DFT-HSE06 predicts that a substitutional iodine impurity at the selenium site (site 1 of 3) in a sheet of Sb2 Se3 (8.33% I-doped) (remark: doubtful) has a CBM depth below vacuum of 4.02 eV. DFT (LDA) gives a sheet of Ta2NiS5 (space group Cmcm) (2 layers) a work function φ of 5.80 eV. HSE06@PBE predicts that Se1 Sn3 Te2 (space group #164) (remark: doubtful: the step to a band edge, which was taken from another method's bands, may not hold here) has a calculated bandgap energy of 0.00 eV. DFT-PBE gives the (11-20) surface of YTaC2 (space group R-3m) (6.5 Å film) a work function φ of 3.03 eV.